Computed values

r2SCAN meta-GGA run on monoclinic Pd2GeSb (P21/c, monoclinic), 121Sb Mössbauer resonance finished: δ(Sb) relative to InSb = -0.97 mm/s, quadrupole coupling eQV_zz at the Sb site = 2.76 mm/s, V_zz at the Sb nucleus = 6.29 ×10²¹ V/m², quadrupole asymmetry parameter for antimony = 1
r2SCAN+rVV10 run on hexagonal Y6SnSb2 (P-62m, hexagonal), 121Sb Mössbauer resonance finished: δ(Sb) relative to InSb = 1.84 mm/s, quadrupole coupling eQV_zz at the Sb site = -0.71 mm/s, V_zz at the Sb nucleus = 1.62 ×10²¹ V/m², quadrupole asymmetry parameter for antimony = 0.75
r2SCAN+rVV10 run on hexagonal Na3Sr3Sb2P (P-62m, hexagonal), 121Sb Mössbauer resonance finished: δ(Sb) relative to InSb = 1.53 mm/s, quadrupole coupling eQV_zz at the Sb site = 1.34 mm/s, V_zz at the Sb nucleus = -3.07 ×10²¹ V/m², quadrupole asymmetry parameter for antimony = 0.00
r2SCAN meta-GGA run on tetragonal YCo2Sb2 (I4/mmm, tetragonal), 121Sb Mössbauer resonance finished: δ(Sb) relative to InSb = 2.10 mm/s, quadrupole coupling eQV_zz at the Sb site = -8.02 mm/s, V_zz at the Sb nucleus = 18.3 ×10²¹ V/m², quadrupole asymmetry parameter for antimony = 0.00
r2SCAN meta-GGA run on tetragonal FePt5Sb (P4/mmm, tetragonal), 121Sb Mössbauer resonance finished: δ(Sb) relative to InSb = 2.46 mm/s, quadrupole coupling eQV_zz at the Sb site = 1.92 mm/s, V_zz at the Sb nucleus = -4.38 ×10²¹ V/m², quadrupole asymmetry parameter for antimony = 0.00
r2SCAN+rVV10 run on orthorhombic La3SbS2 (Immm, orthorhombic), 121Sb Mössbauer resonance finished: δ(Sb) relative to InSb = 1.09 mm/s, quadrupole coupling eQV_zz at the Sb site = -0.57 mm/s, V_zz at the Sb nucleus = 1.31 ×10²¹ V/m², quadrupole asymmetry parameter for antimony = 0.28
r2SCAN+rVV10 run on tetragonal CaIn2Sb (P4/mmm, tetragonal), 121Sb Mössbauer resonance finished: δ(Sb) relative to InSb = -1.20 mm/s, quadrupole coupling eQV_zz at the Sb site = -11.14 mm/s, V_zz at the Sb nucleus = 25.4 ×10²¹ V/m², quadrupole asymmetry parameter for antimony = 0.00
r2SCAN+rVV10 run on hexagonal Ba3Sr3Sb2P4 (P-62m, hexagonal), 121Sb Mössbauer resonance finished: δ(Sb) relative to InSb = 0.51 mm/s, quadrupole coupling eQV_zz at the Sb site = -19.13 mm/s, V_zz at the Sb nucleus = 43.6 ×10²¹ V/m², quadrupole asymmetry parameter for antimony = 0.00
r2SCAN meta-GGA run on hexagonal Sc10Sb3As3 (P-62m, hexagonal), 121Sb Mössbauer resonance finished: δ(Sb) relative to InSb = 1.81 mm/s, quadrupole coupling eQV_zz at the Sb site = -3.46 mm/s, V_zz at the Sb nucleus = 7.89 ×10²¹ V/m², quadrupole asymmetry parameter for antimony = 0.05
r2SCAN meta-GGA run on monoclinic BaZnSbF7 (P21/c, monoclinic), 121Sb Mössbauer resonance finished: δ(Sb) relative to InSb = -8.95 mm/s, quadrupole coupling eQV_zz at the Sb site = 9.87 mm/s, V_zz at the Sb nucleus = -22.5 ×10²¹ V/m², quadrupole asymmetry parameter for antimony = 0.24
r2SCAN meta-GGA run on orthorhombic HfPd8Sb2 (Immm, orthorhombic), 121Sb Mössbauer resonance finished: δ(Sb) relative to InSb = 1.59 mm/s, quadrupole coupling eQV_zz at the Sb site = -1.15 mm/s, V_zz at the Sb nucleus = 2.63 ×10²¹ V/m², quadrupole asymmetry parameter for antimony = 0.79
r2SCAN+rVV10 run on monoclinic Ba6Sb2NSe (P21/c, monoclinic), 121Sb Mössbauer resonance finished: δ(Sb) relative to InSb = 1.00 mm/s, quadrupole coupling eQV_zz at the Sb site = 1.56 mm/s, V_zz at the Sb nucleus = -3.55 ×10²¹ V/m², quadrupole asymmetry parameter for antimony = 0.51
r2SCAN meta-GGA run on Li3MnSbO6 (C2), 121Sb Mössbauer spectrum finished: δ(Sb) relative to InSb = 7.64 mm/s, quadrupole coupling eQV_zz at the Sb site = -2.88 mm/s, V_zz at the Sb nucleus = 6.56 ×10²¹ V/m², quadrupole asymmetry parameter for antimony = 0.72
r2SCAN+rVV10 run on monoclinic La6SbAs3P2 (C2/m, monoclinic), 121Sb Mössbauer resonance finished: δ(Sb) relative to InSb = 0.92 mm/s, quadrupole coupling eQV_zz at the Sb site = 0.29 mm/s, V_zz at the Sb nucleus = -0.66 ×10²¹ V/m², quadrupole asymmetry parameter for antimony = 0.75
r2SCAN+rVV10 run on BaYAu2Sb2 (P-3m1), 121Sb Mössbauer spectrum finished: δ(Sb) relative to InSb = 1.30 mm/s, quadrupole coupling eQV_zz at the Sb site = 5.10 mm/s, V_zz at the Sb nucleus = -11.6 ×10²¹ V/m², quadrupole asymmetry parameter for antimony = 0.00
r2SCAN meta-GGA run on Nb8RhSi2Sb4 (I-42m), 121Sb Mössbauer spectrum finished: δ(Sb) relative to InSb = 2.38 mm/s, quadrupole coupling eQV_zz at the Sb site = -2.97 mm/s, V_zz at the Sb nucleus = 6.78 ×10²¹ V/m², quadrupole asymmetry parameter for antimony = 0.44
r2SCAN+rVV10 run on tetragonal Ag2CuSbSe4 (I-42m, tetragonal), 121Sb Mössbauer resonance finished: δ(Sb) relative to InSb = -1.13 mm/s, quadrupole coupling eQV_zz at the Sb site = -0.31 mm/s, V_zz at the Sb nucleus = 0.71 ×10²¹ V/m², quadrupole asymmetry parameter for antimony = 0.00
r2SCAN+rVV10 run on Ho5Sb3 (P63/mcm), 121Sb Mössbauer spectrum finished: δ(Sb) relative to InSb = 1.72 mm/s, quadrupole coupling eQV_zz at the Sb site = -2.92 mm/s, V_zz at the Sb nucleus = 6.65 ×10²¹ V/m², quadrupole asymmetry parameter for antimony = 0.22
r2SCAN+rVV10 run on orthorhombic NaTl2SbS4 (Pmn21, orthorhombic), 121Sb Mössbauer resonance finished: δ(Sb) relative to InSb = 2.60 mm/s, quadrupole coupling eQV_zz at the Sb site = -1.86 mm/s, V_zz at the Sb nucleus = 4.25 ×10²¹ V/m², quadrupole asymmetry parameter for antimony = 0.36
r2SCAN+rVV10 run on triclinic CsCuSb2Cl8 (P-1, triclinic), 121Sb Mössbauer resonance finished: δ(Sb) relative to InSb = -6.40 mm/s, quadrupole coupling eQV_zz at the Sb site = 9.58 mm/s, V_zz at the Sb nucleus = -21.8 ×10²¹ V/m², quadrupole asymmetry parameter for antimony = 0.52
r2SCAN+rVV10 run on rhombohedral Ba2SbI (R-3m, rhombohedral), 121Sb Mössbauer resonance finished: δ(Sb) relative to InSb = 1.16 mm/s, quadrupole coupling eQV_zz at the Sb site = -2.14 mm/s, V_zz at the Sb nucleus = 4.88 ×10²¹ V/m², quadrupole asymmetry parameter for antimony = 0.00
r2SCAN+rVV10 run on orthorhombic ScSbTe3 (Pnma, orthorhombic), 121Sb Mössbauer resonance finished: δ(Sb) relative to InSb = -5.14 mm/s, quadrupole coupling eQV_zz at the Sb site = 4.94 mm/s, V_zz at the Sb nucleus = -11.3 ×10²¹ V/m², quadrupole asymmetry parameter for antimony = 0.25
r2SCAN meta-GGA run on GaSbO3 (Pcca), 121Sb Mössbauer spectrum finished: δ(Sb) relative to InSb = -6.08 mm/s, quadrupole coupling eQV_zz at the Sb site = 15.32 mm/s, V_zz at the Sb nucleus = -34.9 ×10²¹ V/m², quadrupole asymmetry parameter for antimony = 0.31
r2SCAN meta-GGA run on La3Rh4Bi2Sb2 (P-3m1), 121Sb Mössbauer spectrum finished: δ(Sb) relative to InSb = 1.52 mm/s, quadrupole coupling eQV_zz at the Sb site = -3.36 mm/s, V_zz at the Sb nucleus = 7.65 ×10²¹ V/m², quadrupole asymmetry parameter for antimony = 0.00
r2SCAN meta-GGA run on hexagonal Pd6SnSb2 (P-62m, hexagonal), 121Sb Mössbauer resonance finished: δ(Sb) relative to InSb = 0.44 mm/s, quadrupole coupling eQV_zz at the Sb site = -7.59 mm/s, V_zz at the Sb nucleus = 17.3 ×10²¹ V/m², quadrupole asymmetry parameter for antimony = 0.00
r2SCAN meta-GGA run on pyrostilpnite Ag3SbS3, 121Sb Mössbauer resonance finished: δ(Sb) relative to InSb = -4.25 mm/s, quadrupole coupling eQV_zz at the Sb site = 10.98 mm/s, V_zz at the Sb nucleus = -25.0 ×10²¹ V/m², quadrupole asymmetry parameter for antimony = 0.27
r2SCAN meta-GGA run on orthorhombic Sm3SbO7 (Cmcm, orthorhombic), 121Sb Mössbauer resonance finished: δ(Sb) relative to InSb = 7.97 mm/s, quadrupole coupling eQV_zz at the Sb site = -6.16 mm/s, V_zz at the Sb nucleus = 14.0 ×10²¹ V/m², quadrupole asymmetry parameter for antimony = 0.31
r2SCAN+rVV10 run on tetragonal SrPdAgSb2 (I-4m2, tetragonal), 121Sb Mössbauer resonance finished: δ(Sb) relative to InSb = 0.70 mm/s, quadrupole coupling eQV_zz at the Sb site = -9.89 mm/s, V_zz at the Sb nucleus = 22.6 ×10²¹ V/m², quadrupole asymmetry parameter for antimony = 0.03
r2SCAN+rVV10 run on monoclinic VSbF2 (C2/m, monoclinic), 121Sb Mössbauer resonance finished: δ(Sb) relative to InSb = -3.86 mm/s, quadrupole coupling eQV_zz at the Sb site = 8.11 mm/s, V_zz at the Sb nucleus = -18.5 ×10²¹ V/m², quadrupole asymmetry parameter for antimony = 0.12
r2SCAN meta-GGA run on rhombohedral LiBa3SbO6 (R-3c, rhombohedral), 121Sb Mössbauer resonance finished: δ(Sb) relative to InSb = 7.61 mm/s, quadrupole coupling eQV_zz at the Sb site = 0.41 mm/s, V_zz at the Sb nucleus = -0.93 ×10²¹ V/m², quadrupole asymmetry parameter for antimony = 0.00
r2SCAN meta-GGA run on Mg4PdSb (C2/c), 121Sb Mössbauer spectrum finished: δ(Sb) relative to InSb = -0.07 mm/s, quadrupole coupling eQV_zz at the Sb site = -3.65 mm/s, V_zz at the Sb nucleus = 8.31 ×10²¹ V/m², quadrupole asymmetry parameter for antimony = 0.74
r2SCAN meta-GGA run on La2SbO2 (I4/mmm), 121Sb Mössbauer spectrum finished: δ(Sb) relative to InSb = -0.39 mm/s, quadrupole coupling eQV_zz at the Sb site = 15.77 mm/s, V_zz at the Sb nucleus = -36.0 ×10²¹ V/m², quadrupole asymmetry parameter for antimony = 0.00